Simulation summary

compound  system  method  remark  phononic thermal conductivity at 300 K with 1 × 10¹⁷ defects per cubic centimeter [W/mK]  lattice thermal conductivity at 300 K for a defect concentration of 1 × 10¹⁸ cm⁻³ [W/mK]  κL at 300 K with 1 × 10¹⁹ defects/cm³ [W/mK]  lattice heat conductivity for 1 × 10²⁰ defects per cubic centimetre at 300 K [W/mK]
4H-silicon carbide  oxygen incorporated on the carbon sublattice, 4H stacking, hexagonal C position, uncharged defect, O relaxed off-centre, orientation-averaged  HSE06 (partly with r²SCAN force constants) + T-matrix and Boltzmann transport  the same calculation in r2SCAN missed its lab check; from a small supercell, whose images affect the defect strongly  468  441  336  161